DFT results

Y2Au3GaAl4 (space group P-4m2, tetragonal) by r²SCAN → electron–phonon mass-enhancement parameter λ 0.42, share of the total EPC constant due to the three lowest-frequency phonon branches 27 %, superconducting transition temperature 0.31 K, anisotropic superconducting transition temperature 0.33 K, Tc (McMillan) 0.38 K, superconducting transition temperature from the Allen–Dynes formula 0.39 K
Hf6NiSb2 (space group P-62m, hexagonal) by r²SCAN → electron–phonon mass-enhancement parameter λ 0.36, share of the total EPC constant due to the three lowest-frequency phonon branches 28 %, superconducting transition temperature 0.00 K, anisotropic superconducting transition temperature 0.13 K, electronic specific heat coefficient γ including electron-phonon enhancement 16 mJ/(K² mol of formula units), density of states at the Fermi level for both spins 0.56 per eV per atom